Crystal  Symmetry  Theory  Result
monoclinic Zr2PtSe3STe2  Cm  r²SCAN+D3(BJ)  mean distance from Zr to its 6 nearest neighbours 2.766 Å
monoclinic HfZrSn2S8  Cm  r²SCAN+D3(BJ)  mean distance from Zr to its 6 nearest neighbours 2.562 Å; mean distance from Hf to its 6 nearest neighbours 2.543 Å
monoclinic TiZr2S2Se4  C2/m  r²SCAN+D3(BJ)  mean distance from Zr to its 6 nearest neighbours 2.615 Å
monoclinic Al4HfZrN4  P2/m  r²SCAN+D3(BJ)  mean distance from Zr to its 6 nearest neighbours 2.366 Å; mean distance from Hf to its 6 nearest neighbours 2.349 Å